Computed values

Crystal & Case & Functional & Remark & Result \\
\hline
W(110) (clean surface) & MoCl5 adsorbed on a full inhibitor layer of (dimethylamino)dimethyl(3,3,3-trifluoropropyl)silane (bound by SiMe2(C2H4CF3)(NMe2) → SiC6H13NF3* + CH3*; 1.3 per nm²), less one molecule per cell,, A = 1.48 nm² per cell & transition-state theory on optB88-vdW//r2SCAN+rVV10 & not checked against measurements; with estimated vibrations & E$_a$(molecular desorption, 400 °C) in the Arrhenius rate law 5.69 eV; log10 k$_{des}$ (k$_{des}$ in s⁻¹) for desorption of the intact molecule at 250 °C -36.1; log10 k$_{des}$ (k$_{des}$ in s⁻¹) for desorption of the intact molecule at 400 °C -23.9; log10 k$_{des}$ (k$_{des}$ in s⁻¹) for desorption of the intact molecule at 550 °C -16.1 \\
amorphous HfO2 with 6.7 OH per nm² & Hf(NO3)4 adsorbed on a full inhibitor layer of acetic acid (bound by AcOH + OH* → C2H3O2* + H2O; 6.7 per nm²), 1.19 nm² cell & transition-state theory on r2SCAN+rVV10 & not checked against measurements; one patch of a glass that a learned potential made; with estimated vibrations & E$_a$(molecular desorption, 250 °C) in the Arrhenius rate law 1.64 eV; log10 of the frequency factor for molecular desorption in s⁻¹ at 250 °C 19.8; log10 k$_{des}$ (k$_{des}$ in s⁻¹) for desorption of the intact molecule at 150 °C 0.3; log10 k$_{des}$ (k$_{des}$ in s⁻¹) for desorption of the intact molecule at 250 °C 4.0; log10 k$_{des}$ (k$_{des}$ in s⁻¹) for desorption of the intact molecule at 350 °C 6.6 \\
amorphous SiO2 with 4.1 OH per nm² & bis(N,N'-diisopropylacetamidinato)manganese adsorbed, 1.45 nm² cell & transition-state theory on r2SCAN+rVV10 & not checked against measurements; one patch of a glass that a learned potential made; the slab has a lower form & E$_a$(molecular desorption, 250 °C) in the Arrhenius rate law 1.78 eV; log10 of the frequency factor for molecular desorption in s⁻¹ at 250 °C 21.6; log10 k$_{des}$ (k$_{des}$ in s⁻¹) for desorption of the intact molecule at 150 °C 0.4; log10 k$_{des}$ (k$_{des}$ in s⁻¹) for desorption of the intact molecule at 250 °C 4.5; log10 k$_{des}$ (k$_{des}$ in s⁻¹) for desorption of the intact molecule at 350 °C 7.2; log10 k$_{des}$ (k$_{des}$ in s⁻¹) for desorption of the intact molecule at 450 °C 9.2 \\
bare TiN(100) & WCl5 adsorbed on a full inhibitor layer of bis(dimethylamino)dimethylsilane (bound by SiMe2(NMe2)2 → SiC4H12N* + C2H6N*; 1.1 per nm²), 1.78 nm² cell & transition-state theory on rev-vdW-DF2//r2SCAN+rVV10 & not checked against measurements; its electronic state is in doubt; with estimated vibrations & E$_a$(molecular desorption, 400 °C) in the Arrhenius rate law 2.46 eV; log10 k$_{des}$ (k$_{des}$ in s⁻¹) for desorption of the intact molecule at 250 °C -5.0; log10 k$_{des}$ (k$_{des}$ in s⁻¹) for desorption of the intact molecule at 400 °C 0.3; log10 k$_{des}$ (k$_{des}$ in s⁻¹) for desorption of the intact molecule at 550 °C 3.6 \\
Ru(10$\bar{1}$0) (clean surface) & MoO2Cl2 adsorbed on a full inhibitor layer of aniline (bound by aniline → C6H6N* + ½ H2; 3.3 per nm²), less one molecule per cell,, A = 0.92 nm² per cell & transition-state theory on optB88-vdW//r2SCAN+rVV10 & not checked against measurements; its electronic state is in doubt; r2SCAN+rVV10's magnetism here may be an artefact; with estimated vibrations & E$_a$(molecular desorption, 400 °C) in the Arrhenius rate law 2.06 eV; log10 k$_{des}$ (k$_{des}$ in s⁻¹) for desorption of the intact molecule at 250 °C -2.6; log10 k$_{des}$ (k$_{des}$ in s⁻¹) for desorption of the intact molecule at 400 °C 1.9; log10 k$_{des}$ (k$_{des}$ in s⁻¹) for desorption of the intact molecule at 550 °C 4.7 \\